{"formula": "Sr₂CoH₅", "sg": "I4mm, tetragonal", "case": "on the lattice of Sr2IrH5", "xc": "PBE0", "computed electronic band gap [eV]": 1.6}